the gas-phase abstraction Al(CH3)2Cl + H → Al(CH3)2 + HCl | ωB97X-D3(BJ) | Hirshfeld charge on the Al in the first product: 0.37 e | H-Cl distance (new bond in the second product): 1.28 Å | H-Cl Mayer bond order (new bond in the second product): 0.99
gas-phase abstraction reaction of AlH(CH$_3$)$_2$ with OH to give Al(CH$_3$)$_2$ and H$_2$O | ωB97X-D3(BJ) | Hirshfeld charge on the Al in the first product: 0.37 e | O-H distance (new bond in the second product): 0.96 Å | O-H Mayer bond order (new bond in the second product): 1.00 | Hirshfeld charge on the O in the second product: -0.33 e
gas-phase abstraction reaction of Al(CH$_3$)$_2$Cl with CH$_3$ to give Al(CH$_2$)(CH$_3$)Cl and CH$_4$ | ωB97X-D3(BJ) | Hirshfeld charge on the Al in the first product: 0.55 e | C-H distance (new bond in the second product): 1.10 Å | C-H Mayer bond order (new bond in the second product): 1.00 | Hirshfeld charge on the C in the second product: -0.17 e